Calculated properties

Crystal & Space group & Case & Method & Result \\
\hline
TaB$_6$ & P$\bar{3}$m1, #164 & - & r²SCAN & mass density 6.74 g/cm³; energy relative to the most stable decomposition products 97 meV/atom; atomization energy per atom 6.69 eV atom⁻¹; DOS at E$_F$ 0.14 per eV per atom \\
La$_6$Gd$_2$O$_{11}$ & P6$_3$mc, #186 & - & r²SCAN & mass density 6.65 g/cm³; atomization energy per atom 6.84 eV atom⁻¹ \\
ScAgSn & F$\bar{4}$3m, #216 & NM calculation & r²SCAN & mass density 6.63 g/cm³; atomization energy per atom 3.86 eV atom⁻¹; DOS at E$_F$ 0.124 per eV per atom \\
La$_2$Ru$_2$RhGe & C2/m, #12 & - & r²SCAN & mass density 9.59 g/cm³; atomization energy per atom 5.52 eV atom⁻¹; DOS at E$_F$ 0.584 per eV per atom \\
NaLaRu$_4$As$_4$ & P4mm, #99 & - & r²SCAN & mass density 7.99 g/cm³; energy relative to the most stable decomposition products 127 meV/atom; atomization energy per atom 4.70 eV atom⁻¹; DOS at E$_F$ 0.68 per eV per atom \\
Y$_2$SbO$_5$ & P$\bar{1}$, #2 & - & r²SCAN+rVV10 & mass density 5.82 g/cm³; energy relative to the most stable decomposition products 95 meV/atom; atomization energy per atom 6.26 eV atom⁻¹ \\
Mn$_2$GeC & P6$_3$/mmc, #194 & - & GGA-PBEsol & mass density 7.56 g/cm³; energy relative to the most stable decomposition products 10 meV/atom; DOS at E$_F$ 0.06 per eV per atom \\
Rb$_3$SbTe$_4$ & R3c, #161 & NM calculation & r²SCAN+rVV10 & mass density 4.44 g/cm³; atomization energy per atom 2.73 eV atom⁻¹ \\